DFT results

aluminum nitride, Hf(Al)–V(N) pair, net spin 1 μB at charge +1 and 2 μB at charge 0 by DD-r2SCAN (remark: such values missed their lab check) => emission width at 0 K (electron capture at charge +1) 0.52 eV, emission width at 0 K (hole capture at charge 0) 0.51 eV
diamond cubic Si in Fd-3m, Ge on Si's site next to N on Si's site, net spin 0 μB at charge +1 and 1 μB at charge 0 by HISS (remark: such values missed their lab check) => emission width at 0 K (hole capture at charge 0) 0.07 eV
4H-silicon carbide, Ge(Si)–S(C) pair, on the hexagonal site of C and the hexagonal site of Si, net spin 1 μB at charge +1 and 0 μB at charge 0 by HISS (remark: the pair isn't bound at some charges; such values missed their lab check) => emission width at 0 K (hole capture at charge 0) 0.53 eV
monoclinic hafnium oxide in P21/c, N(O)–N(O) pair, on the O site with 3 Hf neighbours at a mean 2.08 Å and the O site with 3 Hf neighbours at a mean 2.08 Å, net spin 2 μB at charge +2 and 1 μB at charge +1 by HISS (remark: the spin is unsure; such values missed their lab check) => emission width at 0 K (electron capture at charge +2) 0.57 eV